Simulation summary

At the transition-state theory on r2SCAN+rVV10 level, HfCl4 adsorbed on a full inhibitor layer of benzotriazole (bound by benzotriazole + OH* → C6H4N3* + H2O; 4.2 per nm²), less one molecule per cell, on a-HfO2 with an OH site density of 6.7 sites/nm² (1.19 nm² slab cell, gas phase at 10 Pa) (remark: not checked against measurements; it binds more strongly between the inhibitors; one patch of a glass that a learned potential made; rates may be too high at low temperature; with estimated vibrations) shows a log10(θ) at adsorption-desorption equilibrium for the intact molecule, 250 °C, reactions ignored of -4.1.